First-principles data

According to RPBE, N at the Σ11 (113)[1-10] symmetric tilt grain boundary in fcc Rh (one solute atom per 0.84 nm²) (remark: the same calculation in r2SCAN missed its lab check) has an impurity segregation energy at the preferred site with respect to an interstitial position in bulk Rh (negative = exothermic) of -0.42 eV. At the r²SCAN level, O at the Rh(111)/TiN(111) coincidence interface with Ti-terminated TiN (most stable interstitial configuration, interfacial area of 1.00 nm² per solute, 16:13 surface-cell matching, rotated 13.9°, strains of -0.4% and -0.4% applied to TiN) (remark: not checked against measurements; an idealized interface, with no sites tried inside the TiN) shows an energy change on moving the solute from an interstitial site in bulk Rh to the segregation site of -2.79 eV.